Computed values

Formula; System; Method; Remark; C_Q(¹¹⁵In) [MHz]
amorphous InGaZnO4 cooled from the melt at 3 K/ps; "In atom (bonded to 5 O; 2.72 Å from the defect) at an O vacancy (charge +2; the missing O was bonded to 1 In, 1 Ga and 1 Zn; nearest metals Zn at 2.2 Å, Ga at 2.5 Å, In at 2.7 Å, Ga at 3.2 Å and In at 3.4 Å)"; HSE06 on r2SCAN geometries; "such values missed their lab check, which had only other elements; a learned potential made the glass"; -487